Compound & Symmetry & System & Theory & Result \\
\hline
CaZrPd$_2$ & P4/mmm, tetragonal & - & DFT-HSE06 & computed E$_g$ 0.00 eV \\
Mg$_2$Pd$_2$Al & Immm, orthorhombic & under uniaxial strain of +1.5% in the [001] direction & DFT-PBEsol & lowest zone-center optical phonon frequency (negative if imaginary) 85.42 1/cm \\